Mn2RhIr [I4/mmm, tetragonal] was studied in r2SCAN meta-GGA, where its largest atom-resolved magnetic moment equals 3.53 Bohr magnetons, its μ0M equals 0.00 T, its absolute DOS spin polarization at EF equals 0.0 % and its magnetic energy difference ΔE = E_other − EFM (lowest-energy other order) equals -74 meV per magnetic atom.